First-principles data

PBEsol on HSE06 geometries predicts that the complex formed by vanadium substituting for Si and a Si antisite on the C site in 4H-SiC (P6_3mc) (4H polytype, charge -1, spin 1, on the quasi-cubic site of C and the quasi-cubic site of Si, about C3v symmetry, nucleus: V with 4 C at 2.00 to 2.42 Å and 4 Si at 2.28 to 2.65 Å, part of the defect and with the most spin) (remark: transition-metal guests' couplings missed their lab check; the orbital term is left out, and may be large) has an isotropic part of the ⁵¹V A tensor of -49.6 MHz and an A_dip(⁵¹V) (A∥ = A_iso + 2A_dip) of 30.8 MHz.